Task: estimate the harmonic transition-state theory on r2SCAN+rVV10//rev-vdW-DF2 result for the reaction Ni(cyclo[C(CHCH3)CHCHCHCH])* → Ni* + cyclo[C(CHCH3)CHCHCHCH]* on Ni/Si-terminated NiSi(010) (axes b < a < c) (remark: the same calculation in rev-vdW-DF2 missed its lab check on barriers; the barrier may be far too high, as the path may not begin at the reactant's lowest pose; the path may not begin at the reactant's pose).
Answer: common logarithm of the rate constant of the back reaction in s⁻¹ per site, at 300 °C and unit coverages 0.5